DFT results

B on Si's site with added H near the interface of amorphous SiO$_{2}$ on amorphous InGaZnO$_{4}$ (model 2) (z = 3.0 Å into amorphous SiO$_{2}$, with z = 0 at interface 1) was studied in HSE (remark: one site in one model), where its net spin moment (charge state 0) equals 0.00 μB. a C dangling bond (backed by three Si, a C adatom on the hollow site) near the interface of SiO2 on the polar faces of 4H-SiC (model 3) (0.4 Å into the a-SiO$_{2}$ from interface 1, (0001) Si face of 4H-SiC in contact with SiO$_{2}$) was studied in HSE (remark: one site in one model), where its net spin moment (charge state 0) equals 1 μB, its length of the C atom's shortest bond, to Si (charge state 0) equals 1.964 Å, its intrinsic atomic orbital (IAO) charge of the C atom (charge state 0) equals -0.66 e and its largest Hirshfeld spin of one atom, on C (charge state 0) equals 0.70 μB. a Si vacancy near the SiO$_{2}$/Si(110) interface (4.7 Å from interface 1 into the Si, bonded to 4 Si atoms) was studied in HSE (remark: one site in one model), where its net spin moment (charge state -2) equals 0.00 μB and its shortest distance across the vacancy, Si-Si (charge state -2) equals 2.58 Å.